DFT results

We ran B2GP-PLYP-D3(BJ)//ωB97X-D3(BJ) on the unimolecular decomposition of BHF(g) to BH(g) and F(g) (remark: not checked against measurements) and found that its BDE at 0 K is 6.43 eV.
We ran B2GP-PLYP-D3(BJ)//ωB97X-D3(BJ) on the gas-phase dissociation AlMe2(NHtBu) → AlMe(NHtBu) + CH3 (remark: not checked against measurements) and found that its BDE at 0 K is 3.47 eV.